{"formula": "Ta5NbN3", "sg": "R3", "case": "neutral N vacancy, 36-atom cell, from the pure elements", "xc": "HSE06 hybrid DFT", "remark": "doubtful: it includes the strain energy of another functional's geometry", "defect formation energy [eV]": 2.24}
{"formula": "WMo3Se6Te2", "sg": "Imm2", "case": "neutral tungsten-on-tellurium antisite defect, 24-atom cell, from the pure elements", "xc": "r²SCAN+rVV10", "defect formation energy [eV]": 5.05}
{"formula": "LiAgCl2", "sg": "I-42d", "case": "neutral vacancy on the lithium sublattice, 32-atom cell, from the pure elements", "xc": "vdW-DF-cx", "remark": "doubtful: it includes the strain energy of another functional's geometry", "defect formation energy [eV]": 3.96}
{"formula": "Cd4HgS4Se", "sg": "Cm", "case": "neutral vacancy on the sulfur sublattice (site 2 of 4), 30-atom cell, from the pure elements", "xc": "LAK", "remark": "doubtful: it includes the strain energy of another functional's geometry", "defect formation energy [eV]": 2.84}